DFT results

| crystal | space group | method | result |
|---|---|---|---|
| Co2AlSi | P63/mmc | a learned potential, on a structure that the potential relaxed and DFT didn't | volume by a learned potential, on a structure that it relaxed and DFT didn't 12.00 Å³ per atom; formation energy by a learned potential, on a structure that it relaxed and DFT didn't -0.400 eV per atom; energy above rivals by a learned potential, on a structure that it relaxed and DFT didn't 178 meV per atom |
| Eu2AlF7 | P21/c | DFT (PBE) | computed band gap 0.46 eV |
| FeZrSbO6 | P312 | r2SCAN+U | energy of formation -2.36 eV per atom |
| Tl4Cr8O25 | Cm | r2SCAN+U | computed band gap 0.88 eV |